crystal & symmetry & functional & result \\
\hline
tetragonal potassium cobalt bromide K$_{3}$CoBr$_{5}$ & I4/mcm & r2SCAN+U+rVV10 & electron density of states mass 18 m_e; effective density of conduction states at 300 K 1.9e+21 per cm³; distance to the next conduction band of its spin 0.02 eV; hole mass 4.2 m_e; hole density of states mass 3.7 m_e; effective density of valence states at 300 K 1.8e+20 per cm³ \\
monoclinic KSrB$_{5}$O$_{9}$ & P2$_{1}$/c & DFT (r2SCAN) & electron density of states mass 0.63 m_e; effective density of conduction states at 300 K 1.3e+19 per cm³; distance to the next conduction band 0.44 eV; hole mass 6.9 m_e; hole density of states mass 5.2 m_e; effective density of valence states at 300 K 3e+20 per cm³ \\
monoclinic C$_{4}$H$_{12}$N$_{2}$S$_{2}$Zn & C2/c & r2SCAN+rVV10 & electron density of states mass 2.5 m_e; effective density of conduction states at 300 K 1e+20 per cm³; distance to the next conduction band 0.21 eV; hole mass 6.6 m_e; hole density of states mass 11 m_e; effective density of valence states at 300 K 9.2e+20 per cm³ \\
rhombohedral gallium oxide Ga$_{2}$O$_{3}$ & R-3 & DFT (r2SCAN) & electron density of states mass 0.27 m_e; effective density of conduction states at 300 K 3.5e+18 per cm³; distance to the next conduction band 3.76 eV; hole mass 2.7 m_e; hole density of states mass 8.9 m_e; effective density of valence states at 300 K 6.6e+20 per cm³ \\
monoclinic NiCo(TeO$_{3}$)$_{2}$ & C2 & r2SCAN+U & electron density of states mass 1.0 m_e; effective density of conduction states at 300 K 2.7e+19 per cm³; distance to the next conduction band of its spin 0.74 eV; distance to the conduction bottom of the other spin 0.24 eV; hole mass 2.5 m_e; hole density of states mass 1.6 m_e \\
orthorhombic chromium americium oxide CrAmO$_{3}$ & Pnma & r2SCAN+U & electron density of states mass 5.7 m_e; effective density of conduction states at 300 K 3.5e+20 per cm³; distance to the next conduction band of its spin 0.00 eV; distance to the conduction bottom of the other spin 1.52 eV; hole mass 3.4 m_e; hole density of states mass 2.7 m_e \\
monoclinic rubidium thallium tungsten fluoride RbTl$_{2}$WF$_{6}$ & C2/m & r2SCAN+U & electron density of states mass 0.38 m_e; effective density of conduction states at 300 K 6e+18 per cm³; distance to the next conduction band of its spin 1.54 eV; distance to the conduction bottom of the other spin 0.07 eV; hole mass 20 m_e; hole density of states mass 11 m_e \\
orthorhombic potassium nickel selenide K$_{2}$Ni$_{3}$Se$_{4}$ & Fmmm & DFT (r2SCAN) & electron density of states mass 1.6 m_e; effective density of conduction states at 300 K 5.2e+19 per cm³; distance to the next conduction band 0.55 eV; hole mass 1.5 m_e; hole density of states mass 3.5 m_e; effective density of valence states at 300 K 1.6e+20 per cm³ \\
monoclinic C$_{7}$H$_{7}$NO$_{2}$S & P2$_{1}$/c & r2SCAN+rVV10 & electron density of states mass 22 m_e; effective density of conduction states at 300 K 2.6e+21 per cm³; distance to the next conduction band 0.00 eV; hole mass 14 m_e; hole density of states mass 11 m_e; effective density of valence states at 300 K 9.3e+20 per cm³ \\
monoclinic lithium copper manganese oxide LiCuMn$_{2}$O$_{6}$ & Cm & r2SCAN+U & electron density of states mass 4.9 m_e; effective density of conduction states at 300 K 2.7e+20 per cm³; distance to the next conduction band of its spin 0.02 eV; hole mass 5.2 m_e; hole density of states mass 8.1 m_e; effective density of valence states at 300 K 5.8e+20 per cm³ \\
orthorhombic silver indium neptunium sulfide AgInNpS$_{4}$ & Imma & DFT (r2SCAN) & electron density of states mass 13 m_e; effective density of conduction states at 300 K 1.2e+21 per cm³; distance to the next conduction band of its spin 0.07 eV; hole mass 1.5 m_e; hole density of states mass 1.8 m_e; effective density of valence states at 300 K 6.2e+19 per cm³ \\
monoclinic rubidium thallium protactinium selenide Rb$_{3}$TlPa$_{2}$Se$_{6}$ & C2/m & r2SCAN+rVV10 & electron density of states mass 8.7 m_e; effective density of conduction states at 300 K 6.5e+20 per cm³; distance to the next conduction band of its spin 0.06 eV; hole density of states mass 18 m_e; effective density of valence states at 300 K 2e+21 per cm³; distance to the next valence band of its spin 0.05 eV \\
BaYAuSe2S & Cmcm & r2SCAN+rVV10 & electron density of states mass 0.81 m_e; effective density of conduction states at 300 K 1.8e+19 per cm³; distance to the next conduction band 0.19 eV; hole mass 0.56 m_e; hole density of states mass 0.64 m_e; effective density of valence states at 300 K 1.3e+19 per cm³ \\
monoclinic rubidium molybdenum fluoride RbMoF$_{4}$ & P2$_{1}$/c & r2SCAN+U & electron density of states mass 2.7 m_e; effective density of conduction states at 300 K 1.1e+20 per cm³; distance to the next conduction band of its spin 0.62 eV; hole mass 34 m_e; hole density of states mass 18 m_e; effective density of valence states at 300 K 2e+21 per cm³ \\
Fr2PdPo2 & Immm & r2SCAN+rVV10 & electron density of states mass 1.5 m_e; effective density of conduction states at 300 K 4.4e+19 per cm³; distance to the next conduction band 2.21 eV; hole mass 0.59 m_e; hole density of states mass 1.4 m_e; effective density of valence states at 300 K 4.1e+19 per cm³ \\
tetragonal Cs$_{2}$IrO$_{2}$Cl$_{4}$ & I4/mmm & r2SCAN+rVV10 & electron density of states mass 4.7 m_e; effective density of conduction states at 300 K 2.6e+20 per cm³; distance to the next conduction band of its spin 0.64 eV; distance to the conduction bottom of the other spin 0.27 eV; hole mass 24 m_e; hole density of states mass 11 m_e \\
monoclinic NaUO$_{2}$F$_{2}$ & P2$_{1}$/c & r2SCAN+U & electron density of states mass 17 m_e; effective density of conduction states at 300 K 1.7e+21 per cm³; distance to the next conduction band of its spin 0.02 eV; hole density of states mass 39 m_e; effective density of valence states at 300 K 6.1e+21 per cm³; distance to the next valence band of its spin 0.00 eV \\
rhombohedral lithium yttrium selenide Li$_{3}$YSe$_{3}$ & R-3 & DFT (r2SCAN) & electron density of states mass 3.9 m_e; effective density of conduction states at 300 K 1.9e+20 per cm³; distance to the next conduction band 0.13 eV; hole mass 0.72 m_e; hole density of states mass 0.98 m_e; effective density of valence states at 300 K 2.4e+19 per cm³ \\
triclinic CaCo$_{3}$Si$_{4}$O$_{12}$ & P1 & r2SCAN+U & electron density of states mass 14 m_e; effective density of conduction states at 300 K 1.3e+21 per cm³; distance to the next conduction band of its spin 0.53 eV; hole density of states mass 19 m_e; effective density of valence states at 300 K 2.1e+21 per cm³; distance to the next valence band of its spin 0.08 eV \\
monoclinic MgSO$_{3}$ & P2$_{1}$/c & DFT (r2SCAN) & electron density of states mass 5.9 m_e; effective density of conduction states at 300 K 3.6e+20 per cm³; distance to the next conduction band 0.00 eV; hole mass 3.8 m_e; hole density of states mass 5.1 m_e; effective density of valence states at 300 K 2.9e+20 per cm³ \\
cubic TiAuGa intermetallic & F-43m & DFT (r2SCAN) & electron density of states mass 2.0 m_e; effective density of conduction states at 300 K 7e+19 per cm³; distance to the next conduction band 0.27 eV; hole mass 1.7 m_e; hole density of states mass 7.0 m_e; effective density of valence states at 300 K 4.6e+20 per cm³ \\
monoclinic Ba$_{2}$CoSi$_{2}$O$_{7}$ & - & r2SCAN+U & electron density of states mass 9.0 m_e; effective density of conduction states at 300 K 6.8e+20 per cm³; distance to the next conduction band of its spin 0.01 eV; hole mass 37 m_e; hole density of states mass 20 m_e; effective density of valence states at 300 K 2.3e+21 per cm³ \\
tetragonal francium tin bromide Fr$_{3}$Sn$_{2}$Br$_{7}$ & I4/mmm & r2SCAN+rVV10 & electron density of states mass 0.79 m_e; effective density of conduction states at 300 K 1.8e+19 per cm³; distance to the next conduction band 0.00 eV; hole mass 0.15 m_e; hole density of states mass 0.43 m_e; effective density of valence states at 300 K 7e+18 per cm³ \\
hexagonal sodium chromium phosphide Na$_{6}$CrP$_{4}$ & P6$_{3}$mc & DFT (r2SCAN) & electron density of states mass 6.4 m_e; effective density of conduction states at 300 K 4.1e+20 per cm³; distance to the next conduction band 0.00 eV; hole mass 2.0 m_e; hole density of states mass 5.8 m_e; effective density of valence states at 300 K 3.5e+20 per cm³ \\